Computed values

Q: What does r2SCAN-D4/SMD//B3LYP-D4 with no outer waters give for the complexation reaction [TaF(OH)4(H2O)] + HF ⇌ [TaF2(OH)3(H2O)] + H2O in aqueous medium (remark: not checked against measurements, and ωB97M-V/SMD's mean absolute error on binding constants is 8.1 log units)?
A: The log10(Keq) at T = 25 °C is 9.0.

Q: What does r2SCAN-D4/SMD//B3LYP-D4 with 12 explicit outer waters give for the aqueous equilibrium [MoO2(OH)2(H2O)] + Cl⁻ + H⁺ ⇌ [MoO2Cl(OH)(H2O)2] (remark: not checked against measurements, and ωB97M-V/SMD's mean absolute error on binding constants is 1.8 log units)?
A: The log10(Keq) at T = 25 °C is 0.0.